Simulation summary

We ran PBE on C11b niobium disilicide and found that its density of states N(E) averaged over approximately EF ± 0.4 eV is 0.339 states/eV per atom.
When a manganese atom occupying a titanium lattice site (Mn_Ti) (next to 3 S and 3 Se) in Ti3SeS2 (P-6m2) (1 in 12) is calculated with AM05, the density of states N(E) averaged over approximately EF ± 0.4 eV is 0.442 states/eV per atom, the DOS spin polarization near EF is 13.53 %, the total magnetization of the cell is 2.885 Bohr magnetons and the maximum local spin moment is 3.240 Bohr magnetons.
When Fe2Pt3Ni3 (P4mm) is calculated with PBEsol, the density of states N(E) averaged over approximately EF ± 0.4 eV is 0.986 states/eV per atom, the DOS spin polarization near EF is -47.83 % and the maximum local spin moment is 3.026 Bohr magnetons.
When a lithium atom occupying a copper lattice site (Li_Cu) in CuAl (P-6m2) (1 in 18) is calculated with PBE, the density of states N(E) averaged over approximately EF ± 0.4 eV is 0.269 states/eV per atom.